Calculated properties

Q: What does HSE06 give for hexagonal Al1 C1 Nb1 Zr1 (space group P-6m2)?
A: The mean density of states in a window of roughly ±0.2 eV centred on EF is 0.281 states/eV per atom.

Task: estimate the r²SCAN result for the (10-10) surface of Sr2PtIn6 (space group P-3m1) (5.7 Å film) (remark: doubtful).
Answer: mean density of states in a window of roughly ±0.2 eV centred on EF 0.441 states/eV per atom

Q: What does PBEsol give for an orthorhombic Fe1 Ga1 Ge1(0 1 0) slab (space group Fddd) (d_slab = 4.3 Å)?
A: The mean density of states in a window of roughly ±0.2 eV centred on EF is 0.680 states/eV per atom, the spin polarization near the Fermi level is -39.80 % and the largest single-site spin moment (m_max) is 1.861 μB.

Q: What does r²SCAN give for a (110)-cut slab of Co2 Pt1 (approx. thickness: 7 Å, orientation: {100} (parent cubic basis), substitution: Fe for outermost Co)?
A: The mean density of states in a window of roughly ±0.2 eV centred on EF is 0.809 states/eV per atom, the spin polarization near the Fermi level is -61.04 % and the largest single-site spin moment (m_max) is 3.243 μB.